Calculated properties

Fluorine replacing sulfur (F_S) in wurtz-stannite Ag2ZnSiS4 (2a site (0, 0.39, 0.85), most favorable growth conditions for the defect) was studied in r2SCAN with HSE06 band edges, where its formation energy at the VBM for charge state +1 equals 0.00 eV and its formation energy at the VBM for charge state -1 equals 3.76 eV. Molybdenum replacing gallium (Mo_Ga) in GaN (in the growth limit that most favours this defect) was studied in r2SCAN with HSE06 band edges (remark: further charges may be stable), where its formation energy at the VBM for charge state +3 equals -2.24 eV, its formation energy at the VBM for charge state +2 equals -1.24 eV and its formation energy at the VBM for charge state +1 equals 0.16 eV.